1. a free-standing (001) film of 3 cation layers cut from polar orthorhombic (Pca21) Hf0.5Zr0.5O2, polar axis c, Hf and Zr in alternate planes, with 2 H2O taken up on each face and 1 × (H⁺ taken off on the positive face and H⁺ added on the negative face) per 26 Å² cell: PBEsol on r²SCAN+rVV10 geometries (remark: not checked against measurements; the bare film is only metastable) H₂O adsorption energy per cell relative to the bare film (negative = favorable) -8.135 eV
2. c-ZrO₂ (100) slab in vacuum (Fm-3m, 6 cation layers), H₂O adsorbed on both faces, 2 per 26 Å² on each: PBEsol on r²SCAN+rVV10 geometries (remark: the same calculation in r2SCAN+rVV10 missed its lab check; the film left that phase as it relaxed, and what it became depends on the search; the bare film was held to its symmetry) E_ads per H₂O on the clean slab (negative if exothermic) -2.209 eV